{"formula": "α-cristobalite SiO₂(101) slab with 4.9 single Si–OH groups per square nanometer of surface", "case": "reaction Y-O-H* + GaMe3 → Y-O-GaMe2* + CH4 (next cycle's ligand exchange; following O-H* + YCp3 → O-Y(C5H5)2* + CpH and then O-Y(C5H5)2* + H2O → O-Y(C5H5)(OH)* + CpH and then O-Y(C5H5)(OH)* + H2O → O-Y(OH)2* + CpH; the grafted Y is bonded to three O and one OH of the surface), 1.63 nm² surface cell", "xc": "RPBE//r2SCAN+rVV10", "remark": "r2SCAN+rVV10 missed its lab check on barriers; a surface group had already gained or lost an atom, unlike in the equation; the starting fragment isn't quite the equation's", "transition-state energy above the adsorbed reactants [eV]": 1.17, "ETS relative to the separated reactants [eV]": 0.78, "reverse energy barrier from the product state before desorption [eV]": 1.76}
{"formula": "H/Ge(100)-(2×1) with H-Ge-Ge-H dimers", "case": "etch step (*Ge)2GeF2 + HF(g) + HF(g) → (*Ge)GeF3 + *GeH + HF(g) (HF breaking the Ge-Ge back bond, with a second HF as the proton's relay; once the site has reacted with 1 HF), 1.28 nm² supercell", "xc": "RPBE//r2SCAN+rVV10", "remark": "r2SCAN+rVV10 missed its lab check on barriers; a lower path may exist", "intrinsic activation barrier (referenced to the adsorbed reactants) [eV]": 2.19, "barrier height relative to the separated reactants [eV]": 1.88, "backward activation energy Ea,b (adsorbed products as reference) [eV]": 1.69}